Simulation summary

Within AM05, Ni3Fe2Mn (space group P2/m) (-2.25% (001) biaxial strain, out-of-plane dimension fixed) is found to have a N(E) within ~0.2 eV of EF of 1.032 states/eV per atom, a near-EF spin polarization of 26.77 % and a highest spin magnetic moment among all atomic sites of 2.316 Bohr magnetons. PtWS4 (space group I-4) was studied in GGA-PBE, where its N(E) within ~0.2 eV of EF equals 0.481 states/eV per atom. B2 MnNi (P = 1.5 GPa) was studied in r²SCAN, where its N(E) within ~0.2 eV of EF equals 0.501 states/eV per atom, its ⟨vF⟩ equals 4.754 10⁵ m/s, its near-EF spin polarization equals -39.61 % and its highest spin magnetic moment among all atomic sites equals 3.817 Bohr magnetons. Within LDA, a nanosheet of VSSe (under an in-plane biaxial strain of +1%) is found to have a N(E) within ~0.2 eV of EF of 0.769 states/eV per atom and a highest spin magnetic moment among all atomic sites of 0.000 Bohr magnetons. Fe4Co3Ni (space group Cmmm) (-1% biaxial strain in the (001) plane) was studied in GGA-PBEsol, where its N(E) within ~0.2 eV of EF equals 1.017 states/eV per atom, its near-EF spin polarization equals -71.01 % and its highest spin magnetic moment among all atomic sites equals 2.661 Bohr magnetons. Within GGA-PBEsol, La2ScTiO6 (space group Fm-3m) is found to have a N(E) within ~0.2 eV of EF of 0.420 states/eV per atom. Within GGA-PBE, dyscrasite (Ag3Sb) (space group Pmm2) (+3% shear deformation between [001] and [010]) is found to have a N(E) within ~0.2 eV of EF of 0.293 states/eV per atom, a ⟨vF⟩ of 9.384 10⁵ m/s, a strain energy of 1.309 meV atom⁻¹ and a shear component of the stress tensor of 0.693 GPa. Within GGA-PBE, V3Mn (space group Cmmm) (+2.4% uniaxial strain along [001], other dimensions held) is found to have a N(E) within ~0.2 eV of EF of 1.030 states/eV per atom, a strain energy of 6.784 meV atom⁻¹ and a uniaxial normal stress (compression negative) of 6.982 GPa. Within GGA-PBEsol, BiAgPI (space group Pm) (P = 1.5 GPa) is found to have a N(E) within ~0.2 eV of EF of 0.257 states/eV per atom. ordered Ta0.5Nb0.5N (space group P4/mmm) was studied in GGA-PBE, where its N(E) within ~0.2 eV of EF equals 0.414 states/eV per atom, its ⟨vF⟩ equals 8.416 10⁵ m/s, its isotropic shear modulus μ (Hill approximation) equals 121.4 GPa, its modulus of elasticity (Hill average) equals 323.4 GPa, its elastic constant C11 equals 476.5 GPa and its elastic constant C12 equals 336.1 GPa. Within r2SCAN+D3(BJ), Si4C3Ge (space group Amm2) is found to have a N(E) within ~0.2 eV of EF of 0.093 states/eV per atom. ordered Sn0.25Ge0.75 (space group R3m) (+2% [0001] uniaxial strain) was studied in r2SCAN+D3(BJ), where its N(E) within ~0.2 eV of EF equals 0.037 states/eV per atom, its strain energy equals 4.012 meV atom⁻¹ and its uniaxial normal stress (compression negative) equals 2.469 GPa. Within PBE+D2, Pd2MnSb (space group Fm-3m) (lattice fixed to that of MnCo2Sb) is found to have a N(E) within ~0.2 eV of EF of 0.425 states/eV per atom, a ⟨vF⟩ of 5.831 10⁵ m/s, a near-EF spin polarization of -13.18 % and a highest spin magnetic moment among all atomic sites of 3.552 Bohr magnetons. Within PBE+SOC, Sn2Ag3In2 (space group C2/m) (+2.25% shear deformation between [100] and [010]) is found to have a N(E) within ~0.2 eV of EF of 0.336 states/eV per atom, a strain energy of 0.498 meV atom⁻¹ and a shear component of the stress tensor of 0.169 GPa. Within optB88-vdW, AuCo3 (space group Pm-3m) (+1.5% [111] uniaxial strain) is found to have a N(E) within ~0.2 eV of EF of 1.047 states/eV per atom, a ⟨vF⟩ of 3.420 10⁵ m/s, a near-EF spin polarization of -73.74 % and a highest spin magnetic moment among all atomic sites of 1.642 Bohr magnetons. RuCoNi2 (space group F-43m) (on the lattice of FeCoNi2) was studied in revPBE, where its N(E) within ~0.2 eV of EF equals 1.417 states/eV per atom, its ⟨vF⟩ equals 1.855 10⁵ m/s, its near-EF spin polarization equals 5.59 % and its highest spin magnetic moment among all atomic sites equals 1.756 Bohr magnetons. Within r²SCAN, SrTl (space group Pm-3m) (+2.4% biaxial strain in the (001) plane) is found to have a N(E) within ~0.2 eV of EF of 0.534 states/eV per atom, a ⟨vF⟩ of 8.557 10⁵ m/s and a mean in-plane stress σ∥ (positive = tensile) of 1.143 GPa. Within r2SCAN+rVV10, a nanosheet of PtTiSTe3 (under an in-plane biaxial strain of +0.75%) (remark: doubtful) is found to have a N(E) within ~0.2 eV of EF of 0.178 states/eV per atom. Within WC, NiAs-type SnAu (+1% [11-20] uniaxial strain) is found to have a N(E) within ~0.2 eV of EF of 0.326 states/eV per atom and a ⟨vF⟩ of 11.53 10⁵ m/s. Mo2RhNiAl4 (space group R-3m) (at 12 GPa) was studied in r2SCAN+rVV10, where its N(E) within ~0.2 eV of EF equals 0.949 states/eV per atom. NbN (space group Fm-3m) (P = 10 GPa) was studied in LDA, where its N(E) within ~0.2 eV of EF equals 0.462 states/eV per atom and its ⟨vF⟩ equals 8.730 10⁵ m/s. Within r2SCAN+rVV10, SnCdSe2 (space group P4mm) is found to have a N(E) within ~0.2 eV of EF of 0.147 states/eV per atom. TeCrO6 (space group Amm2) (lattice fixed to that of WCrO6) was studied in r2SCAN+rVV10, where its N(E) within ~0.2 eV of EF equals 0.126 states/eV per atom. RbCd4As3 (space group R-3m) (+1% biaxial strain in the (0001) plane) was studied in LDA (remark: doubtful), where its N(E) within ~0.2 eV of EF equals 0.042 states/eV per atom.